DFT results

Q: What does HISS + transition-state theory with a kT/h prefactor give for a regular Si-O bond near the interface of Si4O5N2 on Si(001) (1.4 Å into the amorphous Si4O5N2 from interface 1, total charge 0, reaction: among the atoms of Si-O + H2, a step that breaks H-H and forms Si-H and O-H) (remark: one path at one site in one model; a more direct path may be much lower; the products have a lower arrangement; not checked against measurements)?
A: The zero-point-corrected log10 of the reverse reaction rate in s⁻¹ at 125 °C is -2.5 and the zero-point-corrected log10 of the reverse reaction rate in s⁻¹ at 400 °C is 4.1.

Q: What does HISS + transition-state theory with a kT/h prefactor give for an In dangling bond (backed by two P and one O) near the interface of Al2O3 on In-terminated InP(001) (0.4 Å into the InP from interface 2, the lower cation-terminated (001) face of InP against Al2O3, total charge +1, reaction: In-H → bare In + H in a nearby bond) (remark: one path at one site in one model; the atom ends bonded to another, not bare; the bonds that change differ from those named; the products have a lower arrangement; not checked against measurements)?
A: The zero-point-corrected log10 of the reverse reaction rate in s⁻¹ at 125 °C is 3.7 and the zero-point-corrected log10 of the reverse reaction rate in s⁻¹ at 400 °C is 7.7.